Calculated properties

| Compound | Space group | Case | Theory | Remark | Energy of formation [eV] | measured |
|---|---|---|---|---|---|---|
| manganese diboride (MnB2) | #191 | Va_Mn[0] defect, Mn-rich environment, 24 atoms per supercell | PET-OMat-S (machine-learned potential) | - | 1.2 | - |
| TaPtS2Se2 | #156 | Va_Ta[0] defect, 24-atom simulation cell, with respect to the elemental phases | vdW-DF3-opt2 | doubtful: it includes the strain energy of another functional's geometry | 3.3 | - |
| BeCdZnTe3 | #156 | Te_Cd[0] defect, 24-atom simulation cell, with respect to the elemental phases | HSE | - | 2.7 | - |
| VWIr2 | #123 | He_i[0] defect, 32-atom simulation cell, with respect to the elemental phases | GGA-PBEsol | - | 4.7 | - |
| Hf2TaS5Te | #156 | Va_S[0] defect (site 4 of 5), 36-atom simulation cell, with respect to the elemental phases | rVV10 | - | 4.2 | - |
| LaScPd6 | P4/mmm | neutral Sc-on-Pd antisite (next to 8 Pd and 4 Sc), 32-atom cell, from the pure elements | PET-MAD-S 1.6 (machine-learned potential) | - | -0.5 | - |
| Si8CGe7 | Cm | neutral O interstitial, 32-atom cell, from the pure elements | GGA-PBEsol | - | -0.6 | - |
| Pt3PdSe8 | - | neutral Pd vacancy in a sheet, 48-atom cell, from the pure elements | r²SCAN | - | 3.2 | - |
| ordered Ba0.5Sr2.5Mg2 | #123 | Sr_i[0] defect, 40-atom simulation cell, with respect to the elemental phases | TM | doubtful: it includes the strain energy of another functional's geometry | 1.5 | - |
| TaVO5 | Pmc21 | neutral O vacancy (site 2 of 5), 28-atom cell, from the pure elements | HSE | doubtful: it includes the strain energy of another functional's geometry | 5.3 | - |
| MgBeSe2 | #8 | Va_Mg[0] defect (site 2 of 2), 48-atom simulation cell, with respect to the elemental phases | HSE | - | 5.1 | - |
| LaAg3Zn2 | #191 | Ag_Zn[0] defect, 36-atom simulation cell, with respect to the elemental phases | r²SCAN | - | 0.3 | - |
| LaRuNAs | #129 | Va_La[0] defect, 32-atom simulation cell, with respect to the elemental phases | r²SCAN | - | 4.5 | - |
| ScAsTe | #129 | Sc_i[0] defect, 24-atom simulation cell, with respect to the elemental phases | HSE | doubtful: it includes the strain energy of another functional's geometry | -0.4 | - |
| ordered BiSbSe0.5Te2.5 | #12 | Sb_Te[0] defect (next to 3 Bi), 40-atom simulation cell, with respect to the elemental phases | HSE06+D3(BJ) | doubtful: it includes the strain energy of another functional's geometry | 1.3 | - |
| Na | Im-3m | neutral Na vacancy, 32-atom cell, from the pure elements | r²SCAN+rVV10 | - | 0.4 | Na (bcc, Im-3m): vacancy formation energy 0.4 eV |